crystal & symmetry & case & functional & remark & result \\
\hline
InP (indium phosphide) & F-43m, #216 & Frank partial bounding an extrinsic stacking fault, b = 1/3⟨111⟩, line direction ⟨110⟩, stacking fault on (111), lowest-energy core structure found, dislocation dipole array with core separation 21 Å & r2SCAN & not checked against measurements; the cell has little or no gap, so it may not be converged & E_core (rc = b, mean of In and P cores) 0.679 eV/Å; total energy per unit length of dislocation line, E_core + Eel + ESF, In/P core average 0.855 eV/Å \\
BP & F-43m, #216 & full screw dislocation, b = 1/2⟨110⟩, line direction ⟨110⟩, lowest-energy core found, periodic dislocation dipole, core separation 16 Å & r2SCAN & not checked against measurements; a split core, whose energy depends on the cell; the lowest core is split in two, so its energy depends on the cell & dislocation core energy with the core cutoff radius set to b 0.719 eV/Å; dislocation energy per unit length, including core and elastic contributions 1.614 eV/Å \\
GaP (gallium phosphide) & F-43m, #216 & intrinsic Frank partial, b = 1/3⟨111⟩, line direction ⟨110⟩, stacking fault on (111), lowest-energy core structure found, dislocation dipole array with core separation 17 Å & r2SCAN & not checked against measurements; a split core, whose energy depends on the cell & E_core (rc = b, mean of Ga and P cores) 0.780 eV/Å; total energy per unit length of dislocation line, E_core + Eel + ESF, Ga/P core average 1.035 eV/Å \\
Pt & Fm-3m, #225 & 60° dislocations with b = 1/2⟨110⟩, 1/2⟨110⟩(111) slip system, dislocation line along ⟨110⟩, dipole array with a core–core distance of 22 Å & PBEsol & not checked against measurements; includes a splitting whose width the cell sets & dislocation core energy with the core cutoff radius set to b 0.155 eV/Å \\
AlSb (aluminum antimonide) & F-43m, #216 & full 60° dislocation, Burgers vector 1/2⟨110⟩, line along ⟨110⟩, glide plane (111), core structure: glide set, with a 5/7 ring and a single period, dipole array with cores 21 Å apart & r2SCAN & not checked against measurements; depends a little on where the elastic correction puts the line & E_core (rc = b, mean of Al and Sb cores) 0.278 eV/Å \\
ZnSe (zinc selenide) & F-43m, #216 & 90-degree Shockley partial, Burgers vector 1/6⟨112⟩, line along ⟨110⟩, glide plane (111), core structure: glide set, unreconstructed, dipole array with cores 19 Å apart & r2SCAN & not checked against measurements & E_core (rc = b, mean of Se and Zn cores) 0.267 eV/Å; total energy per unit length of dislocation line, E_core + Eel + ESF, Se/Zn core average 0.513 eV/Å; prelogarithmic energy factor 0.116 eV/Å; dislocation excess volume per unit length (average of Se and Zn cores) 1.6 Å³/Å \\
W & Im-3m, #229 & edge dislocation with a ⟨100⟩ Burgers vector, Burgers vector b = ⟨100⟩, line direction ξ = ⟨011⟩, glide on (011), dipole supercell, d_core–core = 20 Å & PBEsol & not checked against measurements & dislocation core energy with the core cutoff radius set to b 0.968 eV/Å; dislocation energy per unit length, including core and elastic contributions 3.017 eV/Å; prelogarithmic energy factor 1.102 eV/Å; ΔV/L of the dislocation 4.6 Å³/Å \\
ZnS (zinc sulfide) & F-43m, #216 & Frank partial bounding an extrinsic stacking fault, b = 1/3⟨111⟩, line direction ⟨110⟩, stacking fault on (111), lowest-energy core structure found, dislocation dipole array with core separation 19 Å & r2SCAN & not checked against measurements & E_core (rc = b, mean of S and Zn cores) 0.907 eV/Å; total energy per unit length of dislocation line, E_core + Eel + ESF, S/Zn core average 1.055 eV/Å; prelogarithmic energy factor 0.260 eV/Å; dislocation excess volume per unit length (average of S and Zn cores) 0.8 Å³/Å \\
InAs (indium arsenide) & F-43m, #216 & 30-degree Shockley partial, Burgers vector 1/6⟨112⟩, line along ⟨110⟩, glide plane (111), core structure: glide set, with its core atoms paired along the line, dipole array with cores 21 Å apart & r2SCAN & not checked against measurements; the cell has little or no gap, so it may not be converged & E_core (rc = b, mean of As and In cores) 0.127 eV/Å; total energy per unit length of dislocation line, E_core + Eel + ESF, As/In core average 0.310 eV/Å \\
Au & Fm-3m, #225 & 60° dislocations with b = 1/2⟨110⟩, 1/2⟨110⟩(111) slip system, dislocation line along ⟨110⟩, dipole array with a core–core distance of 22 Å & PBEsol & not checked against measurements; the shear moduli aren't converged; includes a splitting whose width the cell sets & dislocation core energy with the core cutoff radius set to b 0.018 eV/Å \\
SiC & P6_3mc, #186 & basal Shockley partial with an angle of 90° between its Burgers vector and line direction, 4H polytype, Burgers vector 1/3⟨1-100⟩, line along ⟨11-20⟩, glide plane (0001), core structure: glide set, with the double-period reconstruction, dipole array with cores 19 Å apart & r2SCAN & not checked against measurements & E_core (rc = b, mean of C and Si cores) 0.580 eV/Å; total energy per unit length of dislocation line, E_core + Eel + ESF, C/Si core average 1.394 eV/Å; prelogarithmic energy factor 0.374 eV/Å; dislocation excess volume per unit length (average of C and Si cores) 0.7 Å³/Å \\
Ge & Fd-3m, #227 & Frank partial bounding an extrinsic stacking fault, Burgers vector 1/3⟨111⟩, line along ⟨110⟩, fault plane (111), core structure: 5/7 ring, with every atom fourfold, dipole array with cores 20 Å apart & r2SCAN & not checked against measurements; the cell has little or no gap, so it may not be converged & dislocation core energy with the core cutoff radius set to b 0.666 eV/Å; E_core + Eel + ESF per unit length of dislocation 0.947 eV/Å \\
Nb & Im-3m & 1/2⟨111⟩ screw dislocation, Burgers vector 1/2⟨111⟩, line along ⟨111⟩, dipole array with cores 24 Å apart & PBEsol & not checked against measurements & dislocation core energy with the core cutoff radius set to b 0.167 eV/Å; dislocation energy per unit length, including core and elastic contributions 0.390 eV/Å; prelogarithmic energy factor 0.141 eV/Å; ΔV/L of the dislocation 1.9 Å³/Å \\
CdTe (cadmium telluride) & F-43m, #216 & sessile Lomer edge dislocation, dislocation with b = 1/2⟨110⟩ lying along ⟨110⟩ in the (001) slip plane, lowest-lying core structure located, periodic dipole model, 23 Å between cores & r2SCAN & not checked against measurements; the cell has little or no gap, so it may not be converged; depends a little on where the elastic correction puts the line; the crystal between the cell's cores is strongly sheared & E_core (rc = b, mean of Cd and Te cores) 0.288 eV/Å \\
C & Fd-3m, #227 & intrinsic Frank partial, b = 1/3⟨111⟩, line direction ⟨110⟩, stacking fault on (111), lowest-energy core structure found, dislocation dipole array with core separation 11 Å & r2SCAN & not checked against measurements; a split core, whose energy depends on the cell & dislocation core energy with the core cutoff radius set to b 2.544 eV/Å; E_core + Eel + ESF per unit length of dislocation 3.471 eV/Å \\
AlN (aluminum nitride) & P6_3mc, #186 & a-type threading dislocation, Burgers vector 1/3⟨11-20⟩, line along [0001], glide plane (1-100), core structure: 4 ring, dipole array with cores 18 Å apart & r2SCAN & not checked against measurements; depends a little on where the elastic correction puts the line & dislocation core energy with the core cutoff radius set to b 1.223 eV/Å \\